Relaxed structures from a DFT study of O on S's site at the Zn core of the 30° Shockley partial in ZnS (F-43m)

They can include metastable forms and reference structures, such as a clean host or a free molecule. Learned potentials proposed many of the starting structures, and made any amorphous part.

The defect in the dipole's cell (OS287Zn288), relaxed in r2SCAN:
576
Lattice="20.4859 -18.6917 0.9476 19.2474 18.6917 -1.1336 0 0 15.2456" pbc="T T T"
Zn 19.437 9.615 -0.62
Zn 25.837 9.761 -0.551
S 23.632 8.958 -0.485
Zn 12.681 9.673 -0.457
S 12.696 12.033 -0.459
S 25.878 12.067 -0.491
S 21.525 5.903 -0.405
Zn 17.114 6.587 -0.368
Zn 23.721 6.645 -0.421
S 17.179 8.923 -0.436
S 19.342 11.97 -0.415
Zn 14.916 12.791 -0.391
Zn 21.517 12.837 -0.41
Zn 21.596 3.565 -0.298
S 21.552 15.163 -0.34
Zn 17.185 15.922 -0.299
S 24.021 -0.392 -0.073
Zn 19.608 0.405 -0.09
Zn 26.15 0.444 -0.104
Zn 12.993 0.33 -0.021
S 22.006 -3.496 0.092
Zn 17.557 -2.718 0.091
Zn 24.196 -2.733 0.116
S 15.39 -3.513 0.166
S 28.75 -3.446 0.222
Zn 28.739 -5.835 0.311
S 13.26 -6.652 0.354
Zn 11.029 -2.731 0.385
Zn 30.991 -2.782 0.542
Zn 8.839 -5.842 0.55
S 35.443 -3.553 0.628
S 8.833 -3.546 0.636
Zn 4.516 -2.714 0.74
S 4.583 -0.381 0.849
S 31.178 -0.403 0.81
S 37.772 -0.425 0.76
Zn 35.607 0.374 0.805
Zn 2.424 0.405 0.915
Zn 9.138 0.305 0.963
S 35.746 2.704 0.983
Zn 4.837 3.514 1.095
Zn 31.469 3.603 1.114
S 9.329 2.675 1.222
S 31.444 5.896 1.182
Zn 29.253 0.628 1.318
S 29.252 2.873 1.349
Zn 7.126 6.591 1.255
S 26.975 8.995 1.346
S 11.57 5.764 1.416
Zn 27.012 6.695 1.351
S 13.815 8.906 1.444
S 20.409 8.94 1.434
Zn 24.806 12.87 1.43
Zn 11.578 3.373 1.465
S 18.244 5.825 1.549
S 24.843 5.863 1.475
Zn 13.775 6.546 1.495
Zn 20.434 6.615 1.536
Zn 16.039 9.672 1.474
Zn 22.6 9.733 1.466
S 16.024 12.018 1.508
S 22.609 12.059 1.493
Zn 18.246 12.765 1.503
S 16.12 2.708 1.61
S 22.722 2.745 1.621
Zn 18.299 3.492 1.638
Zn 24.878 3.55 1.554
S 18.273 15.117 1.587
Zn 20.478 15.95 1.575
S 20.731 -0.39 1.83
S 27.322 -0.383 1.831
Zn 16.312 0.375 1.821
Zn 22.887 0.418 1.809
S 14.168 -0.412 1.888
S 23.085 -15.948 2.026
S 18.687 -3.502 2.004
S 25.356 -3.485 2.041
Zn 20.867 -2.723 1.985
Zn 18.71 -15.178 2.06
S 18.764 -12.846 2.128
S 25.378 -12.828 2.119
Zn 20.973 -12.054 2.102
S 20.987 -9.717 2.121
Zn 23.195 -8.943 2.128
S 16.553 -6.617 2.146
S 23.186 -6.598 2.092
Zn 18.74 -5.83 2.089
Zn 25.39 -5.842 2.131
Zn 27.565 -2.753 2.09
Zn 14.256 -2.729 2.068
Zn 14.41 -12.041 2.211
S 14.385 -9.734 2.248
S 27.628 -9.735 2.196
Zn 16.58 -8.937 2.165
S 29.853 -6.613 2.234
Zn 29.846 -8.988 2.286
Zn 12.149 -5.869 2.266
S 12.12 -3.583 2.255
Zn 9.941 -8.933 2.383
S 9.943 -6.634 2.438
Zn 32.08 -5.891 2.391
S 32.113 -3.526 2.451
Zn 34.356 -2.782 2.537
S 5.579 -3.507 2.634
Zn 7.794 -2.694 2.563
S 7.835 -0.388 2.748
S 34.482 -0.432 2.699
Zn 32.354 0.423 2.739
Zn 38.882 0.385 2.673
S 1.317 -0.401 2.812
Zn 5.706 0.405 2.759
Zn 34.699 3.518 2.9
S 5.933 2.746 3.001
S 32.481 2.733 3.003
Zn 8.205 3.436 3.112
Zn 30.343 6.682 3.102
S 8.226 5.81 3.168
S 28.133 5.93 3.247
Zn 28.111 3.644 3.265
Zn 10.454 6.543 3.305
S 10.475 8.918 3.253
Zn 12.695 9.669 3.344
Zn 25.893 9.768 3.281
S 12.704 12.031 3.35
S 25.894 12.075 3.323
S 12.765 2.668 3.414
S 14.913 5.802 3.414
S 21.548 5.841 3.446
Zn 17.111 6.574 3.448
Zn 23.727 6.643 3.388
S 17.114 8.915 3.407
S 23.704 8.96 3.367
Zn 19.315 9.698 3.379
S 19.326 12.031 3.428
Zn 14.928 12.783 3.418
Zn 21.526 12.843 3.406
S 26 2.751 3.466
Zn 14.953 3.452 3.494
Zn 21.608 3.514 3.533
S 21.555 15.172 3.473
Zn 17.194 15.91 3.502
S 19.439 2.717 3.555
S 10.932 -0.539 3.696
S 17.445 -0.4 3.741
S 24.017 -0.391 3.734
Zn 19.605 0.389 3.724
Zn 26.147 0.445 3.707
Zn 12.992 0.328 3.791
Zn 22 -15.17 3.936
S 22.004 -3.497 3.903
Zn 17.555 -2.727 3.903
Zn 24.194 -2.732 3.926
S 19.781 -15.97 3.959
S 22.064 -12.83 4.004
Zn 17.682 -12.054 4.041
Zn 24.283 -12.057 4.024
S 24.307 -9.708 4.037
Zn 19.88 -8.942 4.027
S 19.86 -6.609 3.997
S 26.527 -6.591 4.049
Zn 22.056 -5.837 3.99
S 15.388 -3.518 3.978
S 28.75 -3.445 4.035
S 15.477 -12.854 4.107
S 17.679 -9.728 4.067
Zn 26.525 -8.955 4.093
Zn 15.434 -5.833 4.054
Zn 28.741 -5.835 4.123
Zn 13.275 -8.955 4.161
S 13.258 -6.653 4.165
Zn 11.034 -2.73 4.198
S 11.062 -9.71 4.276
Zn 8.853 -5.835 4.364
S 35.449 -3.558 4.437
S 8.838 -3.54 4.449
Zn 30.992 -2.783 4.355
Zn 4.519 -2.706 4.553
S 31.176 -0.403 4.623
S 37.775 -0.433 4.568
Zn 35.611 0.37 4.615
S 4.584 -0.374 4.661
Zn 2.423 0.406 4.725
Zn 9.139 0.308 4.775
S 35.748 2.701 4.794
Zn 4.838 3.515 4.906
Zn 31.466 3.603 4.925
S 9.327 2.676 5.034
S 31.44 5.897 4.993
Zn 29.251 0.63 5.13
Zn 7.128 6.592 5.067
S 29.249 2.875 5.16
S 11.566 5.761 5.229
Zn 27.015 6.694 5.167
S 27.002 8.995 5.179
Zn 24.812 12.872 5.24
Zn 11.575 3.371 5.277
S 24.847 5.862 5.292
Zn 13.77 6.541 5.308
S 13.793 8.901 5.267
S 20.405 8.943 5.323
Zn 16.004 9.672 5.318
Zn 22.599 9.74 5.282
S 16.02 12.019 5.33
S 22.612 12.063 5.307
Zn 18.232 12.798 5.346
S 16.119 2.706 5.421
Zn 18.3 3.485 5.448
Zn 24.88 3.549 5.37
S 18.242 5.82 5.363
Zn 20.427 6.615 5.353
S 18.27 15.139 5.41
Zn 20.481 15.955 5.388
S 22.73 2.726 5.452
S 20.731 -0.397 5.644
S 27.32 -0.381 5.643
Zn 16.312 0.373 5.632
Zn 22.89 0.402 5.628
S 14.168 -0.412 5.7
S 23.085 -15.947 5.838
S 18.685 -3.506 5.817
Zn 20.865 -2.728 5.798
Zn 18.71 -15.179 5.872
S 18.764 -12.847 5.94
S 25.379 -12.827 5.93
Zn 20.973 -12.054 5.913
S 20.987 -9.717 5.932
Zn 23.194 -8.943 5.939
S 23.185 -6.597 5.904
Zn 18.739 -5.834 5.901
Zn 25.389 -5.839 5.942
S 25.353 -3.481 5.854
Zn 27.562 -2.752 5.901
Zn 14.258 -2.73 5.88
Zn 14.407 -12.041 6.023
S 27.634 -9.734 6.006
Zn 16.577 -8.938 5.977
S 16.551 -6.619 5.958
S 29.858 -6.613 6.045
S 14.381 -9.734 6.059
Zn 29.855 -8.989 6.096
Zn 12.155 -5.868 6.08
S 12.123 -3.582 6.068
Zn 9.962 -8.931 6.203
Zn 32.087 -5.895 6.201
S 9.95 -6.631 6.253
S 32.118 -3.528 6.261
Zn 34.363 -2.786 6.348
S 5.581 -3.505 6.446
Zn 7.795 -2.692 6.376
S 34.485 -0.434 6.51
Zn 32.357 0.422 6.549
Zn 38.88 0.379 6.485
S 1.319 -0.397 6.624
S 7.836 -0.386 6.561
Zn 5.707 0.408 6.572
Zn 34.7 3.517 6.709
S 5.933 2.748 6.813
S 32.482 2.732 6.812
Zn 8.205 3.436 6.926
Zn 30.343 6.683 6.916
S 8.226 5.81 6.981
Zn 28.112 3.645 7.08
S 28.134 5.93 7.064
Zn 10.454 6.543 7.118
S 10.474 8.918 7.071
Zn 25.894 9.769 7.099
S 25.894 12.075 7.135
S 12.766 2.667 7.225
S 14.913 5.801 7.226
Zn 23.727 6.644 7.202
S 17.115 8.915 7.235
S 23.704 8.961 7.186
Zn 12.695 9.669 7.174
S 12.704 12.03 7.166
Zn 14.927 12.783 7.241
Zn 21.526 12.843 7.222
S 26.001 2.752 7.283
Zn 14.953 3.452 7.306
S 21.549 5.842 7.265
Zn 17.111 6.573 7.264
Zn 19.315 9.699 7.27
S 19.325 12.032 7.256
S 21.555 15.172 7.285
Zn 17.194 15.909 7.332
S 19.44 2.717 7.368
Zn 21.607 3.516 7.352
S 10.933 -0.54 7.509
Zn 19.605 0.39 7.536
Zn 26.147 0.447 7.52
S 17.445 -0.399 7.553
S 24.017 -0.387 7.558
Zn 12.993 0.327 7.602
Zn 21.999 -15.172 7.747
S 22.004 -3.496 7.717
Zn 17.556 -2.726 7.715
Zn 24.194 -2.729 7.742
S 19.78 -15.974 7.77
S 22.064 -12.832 7.815
Zn 24.283 -12.058 7.835
S 24.307 -9.708 7.848
Zn 19.879 -8.941 7.838
S 19.86 -6.608 7.81
Zn 22.056 -5.835 7.803
S 15.389 -3.517 7.79
S 28.751 -3.445 7.843
S 15.478 -12.854 7.917
Zn 17.682 -12.054 7.852
S 17.679 -9.728 7.877
Zn 26.525 -8.956 7.902
S 26.527 -6.591 7.858
Zn 15.435 -5.833 7.867
Zn 28.741 -5.835 7.931
Zn 13.277 -8.955 7.977
S 13.26 -6.653 7.979
Zn 11.034 -2.73 8.011
S 11.065 -9.71 8.1
Zn 8.853 -5.835 8.176
Zn 30.993 -2.784 8.163
S 35.45 -3.559 8.253
S 8.839 -3.54 8.261
Zn 4.519 -2.706 8.365
S 31.178 -0.404 8.432
S 37.776 -0.434 8.385
Zn 35.612 0.37 8.427
S 4.584 -0.374 8.473
Zn 2.423 0.406 8.539
Zn 9.14 0.308 8.588
S 35.748 2.701 8.605
Zn 4.837 3.514 8.719
Zn 31.469 3.602 8.735
S 9.33 2.677 8.847
S 31.444 5.895 8.804
Zn 29.253 0.627 8.939
Zn 7.126 6.591 8.878
S 29.253 2.872 8.97
S 11.57 5.763 9.041
Zn 27.013 6.698 8.982
S 26.98 8.997 9.01
Zn 24.806 12.87 9.05
Zn 11.579 3.373 9.09
S 24.845 5.867 9.109
Zn 13.775 6.546 9.122
S 13.815 8.906 9.09
Zn 22.601 9.733 9.099
S 22.609 12.06 9.121
S 16.12 2.708 9.233
Zn 24.878 3.553 9.185
S 18.244 5.825 9.177
Zn 20.433 6.617 9.17
S 20.41 8.942 9.212
Zn 16.04 9.671 9.162
S 16.023 12.016 9.152
Zn 18.246 12.764 9.19
S 18.273 15.116 9.233
Zn 20.478 15.949 9.202
S 22.721 2.752 9.284
Zn 18.299 3.492 9.258
Zn 16.312 0.375 9.444
Zn 22.886 0.424 9.448
S 14.168 -0.412 9.512
S 20.731 -0.387 9.459
S 27.323 -0.383 9.453
S 23.084 -15.947 9.65
S 18.687 -3.501 9.63
Zn 20.867 -2.72 9.611
Zn 18.71 -15.179 9.682
S 25.377 -12.828 9.742
Zn 20.973 -12.054 9.724
S 20.987 -9.717 9.743
Zn 23.195 -8.943 9.75
S 23.186 -6.598 9.715
Zn 18.741 -5.829 9.714
S 25.355 -3.483 9.664
Zn 27.565 -2.753 9.712
Zn 14.257 -2.729 9.692
S 18.764 -12.847 9.75
Zn 14.41 -12.041 9.834
S 27.629 -9.735 9.817
Zn 16.581 -8.936 9.789
S 16.554 -6.616 9.771
Zn 25.39 -5.841 9.753
S 14.386 -9.734 9.872
Zn 29.846 -8.988 9.906
S 29.854 -6.612 9.855
Zn 12.151 -5.869 9.893
S 12.122 -3.583 9.881
Zn 9.945 -8.932 10.023
Zn 32.081 -5.892 10.011
S 9.945 -6.633 10.067
S 32.114 -3.526 10.072
Zn 34.357 -2.782 10.158
Zn 7.795 -2.694 10.187
S 5.58 -3.507 10.257
S 34.483 -0.432 10.321
Zn 38.882 0.385 10.296
S 1.317 -0.401 10.436
S 7.837 -0.388 10.372
Zn 5.707 0.404 10.385
Zn 32.355 0.423 10.36
Zn 34.7 3.518 10.52
S 5.932 2.745 10.625
S 32.482 2.733 10.624
Zn 8.205 3.434 10.738
Zn 30.347 6.681 10.726
S 8.225 5.808 10.792
Zn 28.117 3.642 10.888
S 28.139 5.927 10.872
Zn 10.452 6.542 10.928
S 10.466 8.918 10.878
Zn 25.842 9.763 10.931
S 25.878 12.069 10.949
S 12.772 2.671 11.038
S 14.921 5.808 11.039
Zn 23.723 6.651 11.011
S 23.637 8.962 11.039
Zn 12.681 9.673 10.974
S 12.696 12.033 10.975
Zn 21.517 12.837 11.039
S 26.006 2.75 11.092
Zn 14.96 3.457 11.12
S 21.527 5.91 11.117
Zn 17.114 6.586 11.08
S 17.181 8.922 11.079
S 19.341 11.971 11.1
Zn 14.916 12.79 11.051
S 21.552 15.163 11.098
Zn 17.186 15.922 11.133
S 19.443 2.738 11.181
Zn 21.596 3.572 11.184
S 10.934 -0.54 11.322
Zn 19.608 0.407 11.349
Zn 26.15 0.445 11.331
Zn 19.438 9.614 11.27
S 17.449 -0.388 11.366
S 24.02 -0.39 11.364
Zn 12.994 0.33 11.415
S 22.006 -3.495 11.528
Zn 17.558 -2.717 11.528
S 19.781 -15.97 11.581
Zn 22 -15.171 11.559
S 22.064 -12.831 11.627
Zn 24.283 -12.057 11.647
Zn 19.881 -8.941 11.65
S 19.862 -6.607 11.621
Zn 22.057 -5.835 11.614
S 15.391 -3.512 11.602
Zn 24.195 -2.732 11.551
S 15.479 -12.854 11.729
Zn 17.683 -12.054 11.663
S 17.681 -9.727 11.689
S 24.306 -9.708 11.659
Zn 26.523 -8.956 11.714
S 26.526 -6.592 11.67
Zn 15.436 -5.828 11.679
Zn 28.739 -5.835 11.743
S 28.751 -3.446 11.655
Zn 13.28 -8.953 11.787
S 13.261 -6.652 11.79
Zn 11.031 -2.732 11.823
S 11.069 -9.711 11.907
Zn 8.841 -5.841 11.99
Zn 30.991 -2.783 11.975
S 35.444 -3.553 12.062
S 8.834 -3.545 12.073
Zn 4.517 -2.714 12.178
S 31.178 -0.403 12.244
S 37.773 -0.425 12.193
Zn 35.608 0.374 12.237
S 4.583 -0.381 12.285
Zn 2.424 0.404 12.35
Zn 9.138 0.302 12.402
S 35.747 2.704 12.417
Zn 4.837 3.514 12.53
Zn 31.47 3.602 12.547
S 31.445 5.895 12.616
S 9.328 2.672 12.658
Zn 7.126 6.591 12.689
Zn 29.253 0.628 12.751
S 29.254 2.872 12.782
Zn 27.015 6.69 12.789
S 26.99 8.99 12.802
Zn 11.576 3.371 12.9
S 11.567 5.761 12.851
S 24.848 5.864 12.914
Zn 13.771 6.544 12.931
S 13.79 8.904 12.889
O 20.41 8.939 12.946
Zn 22.332 9.644 12.91
Zn 15.996 9.671 12.94
S 22.561 11.987 12.931
Zn 24.767 12.827 12.863
S 16.147 2.739 13.045
Zn 24.886 3.553 12.992
S 18.294 5.897 12.985
Zn 20.426 6.894 12.974
S 16.015 12.022 12.953
Zn 18.23 12.806 12.969
S 18.265 15.141 13.033
Zn 20.478 15.953 13.012
S 22.732 2.742 13.074
Zn 18.328 3.547 13.071
S 14.178 -0.399 13.323
S 20.733 -0.387 13.267
S 27.324 -0.384 13.265
Zn 16.322 0.4 13.255
Zn 22.89 0.414 13.251
S 18.688 -3.5 13.439
Zn 20.867 -2.721 13.421
S 23.085 -15.949 13.461
Zn 18.71 -15.178 13.494
Zn 20.973 -12.054 13.536
S 23.186 -6.598 13.526
Zn 18.741 -5.829 13.524
S 25.356 -3.484 13.475
Zn 27.565 -2.754 13.524
Zn 14.261 -2.719 13.503
S 18.764 -12.846 13.562
S 25.377 -12.829 13.553
Zn 14.411 -12.041 13.645
S 20.987 -9.717 13.555
S 27.628 -9.735 13.629
Zn 16.581 -8.936 13.6
Zn 23.194 -8.943 13.562
S 16.554 -6.616 13.581
Zn 25.39 -5.842 13.565
S 14.387 -9.734 13.683
Zn 29.846 -8.988 13.719
S 29.852 -6.613 13.668
Zn 12.152 -5.865 13.703
S 12.126 -3.579 13.691
Zn 9.952 -8.931 13.826
Zn 32.078 -5.891 13.824
S 9.946 -6.632 13.875
S 32.113 -3.525 13.884
Zn 34.355 -2.779 13.97
Zn 7.778 -2.71 13.998
S 5.562 -3.539 14.069
S 34.483 -0.43 14.133
Zn 38.88 0.384 14.108
S 1.317 -0.399 14.247
S 7.831 -0.401 14.183
Zn 5.707 0.404 14.195
Zn 32.354 0.424 14.172
Zn 34.699 3.519 14.333
S 5.933 2.744 14.436
S 32.482 2.733 14.437
Zn 8.205 3.435 14.548
Zn 30.346 6.681 14.537
S 8.225 5.809 14.603
Zn 28.117 3.642 14.701
S 28.139 5.927 14.683
Zn 10.452 6.543 14.74
S 10.466 8.918 14.691
S 12.772 2.671 14.847
S 14.921 5.808 14.846
S 26.006 2.749 14.903
Zn 14.959 3.458 14.928
S 19.442 2.736 14.988
S 10.933 -0.538 15.129
S 17.449 -0.39 15.175
S 19.78 -15.971 15.393
Zn 22 -15.172 15.37
S 22.064 -12.831 15.438
S 19.862 -6.608 15.432
Zn 22.057 -5.836 15.425
S 15.479 -12.853 15.541
Zn 17.683 -12.054 15.475
Zn 24.282 -12.058 15.458
S 17.681 -9.727 15.501
S 24.305 -9.708 15.471
Zn 26.523 -8.956 15.526
Zn 19.881 -8.941 15.461
S 26.526 -6.592 15.482
Zn 15.436 -5.829 15.489
Zn 13.279 -8.953 15.597
S 11.068 -9.711 15.715
